[HISS] orthorhombic Au2MnSe4Zr (space group No. 42): net spin moment = 0.00 μB/atom
[AM05] tetragonal FeMn2Zn (space group No. 123): net spin moment = 1.55 μB/atom